Simulation summary

According to rev-vdW-DF2, the band of the O-H stretch of OH bonded to Si (one mode per cell) at the reacting site after the step O-H* + SiH2I2 → O-SiH2I* + HI on Q³ α-cristobalite SiO2(101) surface (4.9 SiOH nm⁻²) (supercell cross-section 1.6 nm²) (remark: not checked against measurements; the product may have lower forms) has an infrared intensity (per cell, field normal to the surface) of 33 km/mol.